Computed values

ZnSiN2 (I-42d) was studied in PBEsol+D3(BJ), where its hole effective mass (harmonic mean over directions) equals 1.139 m_0.
Within r2SCAN, La2CuAsS5 (Ima2) (remark: doubtful) is found to have a hole effective mass (harmonic mean over directions) of 1.146 m_0.
Within LDA, half-Heusler TiCoAs (F-43m) (remark: doubtful) is found to have a hole effective mass (harmonic mean over directions) of 1.315 m_0.
Within PBEsol, rubidium sodium magnesium arsenide (RbNaMg<sub>2</sub>As<sub>2</sub>) (P4mm, tetragonal) is found to have a hole effective mass (harmonic mean over directions) of 0.592 m_0, a G<sub>VRH</sub> of 14.48 GPa, a Young's modulus (Voigt–Reuss–Hill average) of 35.96 GPa, an elastic stiffness c11 of 69.48 GPa and an elastic stiffness c12 of 6.79 GPa.
LiBiOSe (P4/nmm, tetragonal) was studied in r2SCAN+D3(BJ) (remark: doubtful), where its hole effective mass (harmonic mean over directions) equals 0.779 m_0.
Within SCAN+rVV10, Mg5S4Te (I-4m2) is found to have a hole effective mass (harmonic mean over directions) of 0.621 m_0.
Within PBEsol, PTaO<sub>4</sub> (Cm, monoclinic) is found to have a hole effective mass (harmonic mean over directions) of 1.677 m_0.
Within MS1, silver cadmium gallium telluride (AgCd<sub>2</sub>GaTe<sub>4</sub>) (I-42m, tetragonal) is found to have a hole effective mass (harmonic mean over directions) of 0.172 m_0.
indium gallium aluminum antimonide (In<sub>3</sub>Ga<sub>2</sub>AlSb<sub>6</sub>) (C222, orthorhombic) was studied in r2SCAN+D3(BJ)-ATM, where its hole effective mass (harmonic mean over directions) equals 0.068 m_0.
Within LAK, Al4P3As (R3m) is found to have a hole effective mass (harmonic mean over directions) of 0.385 m_0.
ordered AlSe<sub>0.75</sub>S<sub>0.25</sub> (Cm, monoclinic) was studied in rVV10, where its hole effective mass (harmonic mean over directions) equals 0.429 m_0, its G<sub>VRH</sub> equals 17.85 GPa, its Young's modulus (Voigt–Reuss–Hill average) equals 45.13 GPa and its ν (Hill average) equals 0.264.
Fr<sub>2</sub>K<sub>4</sub>I<sub>4</sub>BrCl (Cm, monoclinic) was studied in TM (remark: doubtful), where its hole effective mass (harmonic mean over directions) equals 1.732 m_0.
Within LDA, LiScAlBiO6 (R3) is found to have a hole effective mass (harmonic mean over directions) of 3.406 m_0.
Within r2SCAN+SOC, Mg4STe3 (Cm) is found to have a hole effective mass (harmonic mean over directions) of 0.462 m_0.
Mg<sub>6</sub>Te<sub>5</sub>S (Pm, monoclinic) was studied in r2SCAN, where its hole effective mass (harmonic mean over directions) equals 0.572 m_0, its Γ-point frequency of the computational cell's topmost phonon branch equals 326.1 cm^-1 and its formation energy referenced to the R3m phases of MgS and MgTe equals 27.31 meV/atom.
Within rVV10, Al<sub>4</sub>Te<sub>4</sub>BrClI<sub>2</sub> (P1, triclinic) is found to have a hole effective mass (harmonic mean over directions) of 0.594 m_0, a G<sub>VRH</sub> of 4.82 GPa, a Young's modulus (Voigt–Reuss–Hill average) of 12.94 GPa, a Γ-point frequency of the computational cell's topmost phonon branch of 481.2 cm^-1, a formation energy referenced to the Cm phases of Al<sub>2</sub>Te<sub>2</sub>ClI and Al<sub>2</sub>Te<sub>2</sub>BrI of 0.542 meV/atom and a ν (Hill average) of 0.342.
AuAlS2 (P3m1) was studied in LMBJ, where its hole effective mass (harmonic mean over directions) equals 0.675 m_0.
Within r2SCAN, MgCd<sub>2</sub>ZnSSe<sub>3</sub> (Pm, monoclinic) is found to have a hole effective mass (harmonic mean over directions) of 0.376 m_0.
Within MS-B86bl, Pb<sub>4</sub>Te<sub>2</sub>Br<sub>3</sub>Cl (Cm, monoclinic) is found to have a hole effective mass (harmonic mean over directions) of 0.760 m_0.
ordered ZnTe<sub>0.75</sub>Se<sub>0.25</sub> (P-43m, cubic) was studied in r2SCAN, where its hole effective mass (harmonic mean over directions) equals 0.234 m_0, its Γ-point frequency of the computational cell's topmost phonon branch equals 185.7 cm^-1 and its formation energy referenced to the F-43m phases of ZnTe and ZnSe equals 18.11 meV/atom.
magnesium cadmium zinc telluride (MgCdZn<sub>2</sub>Te<sub>4</sub>) (P-4m2, tetragonal) was studied in mBJ, where its hole effective mass (harmonic mean over directions) equals 0.399 m_0.
Within PBEsol, In<sub>3</sub>P<sub>2</sub>As (Imm2, orthorhombic) (remark: doubtful: the gap is so narrow that the bands may be inverted) is found to have a hole effective mass (harmonic mean over directions) of 0.057 m_0.
Within r2SCAN, niobium ruthenium phosphide (NbRuP) (F-43m, cubic) is found to have a hole effective mass (harmonic mean over directions) of 0.600 m_0.
magnesite (MgCO<sub>3</sub>) (ε<sub>biax</sub> = -0.75% in the (0001) plane) was studied in GLLB-SC, where its hole effective mass (harmonic mean over directions) equals 3.277 m_0.
Within AK13, lutetium yttrium bismuth oxide (Lu<sub>2</sub>YBiO<sub>6</sub>) (R3, rhombohedral) is found to have a hole effective mass (harmonic mean over directions) of 7.668 m_0.
Within r2SCAN, Li<sub>2</sub>In<sub>2</sub>SeS<sub>3</sub> (C2, monoclinic) is found to have a hole effective mass (harmonic mean over directions) of 0.620 m_0 and a Γ-point frequency of the computational cell's topmost phonon branch of 367.7 cm^-1.
potassium zirconium oxide (KZrO<sub>3</sub>) (C2/m, monoclinic) was studied in r2SCAN-L (remark: doubtful), where its hole effective mass (harmonic mean over directions) equals 3.590 m_0.
Within r2SCAN+D3(BJ), VWO5 (P4/n) (remark: doubtful) is found to have a hole effective mass (harmonic mean over directions) of 3.006 m_0.
Within r2SCAN, HgInF5 (Cmcm) (remark: doubtful) is found to have a hole effective mass (harmonic mean over directions) of 3.019 m_0.
ordered ZnS<sub>0.6</sub>Te<sub>0.4</sub> (Imm2, orthorhombic) was studied in PBEsol, where its hole effective mass (harmonic mean over directions) equals 0.371 m_0, its G<sub>VRH</sub> equals 29.75 GPa, its Young's modulus (Voigt–Reuss–Hill average) equals 77.25 GPa, its ν (Hill average) equals 0.298 and its longitudinal wave speed c<sub>L</sub> in a polycrystal equals 4.534 km/s.
Cd2SiGeP4 (I-4) was studied in GLLB-SC, where its hole effective mass (harmonic mean over directions) equals 0.296 m_0.
Within PBEsol, BaBiPO<sub>6</sub> (P312, trigonal) (remark: doubtful) is found to have a hole effective mass (harmonic mean over directions) of 4.595 m_0.